Calculated properties

* FeCo₅Li₂ in I4/mmm, -2.4% uniaxial strain along [100], other dimensions held: PBEsol mean NN distance 2.365 Å, d_min(Fe–first shell) 2.361 Å, maximum first-shell bond length around iron 2.400 Å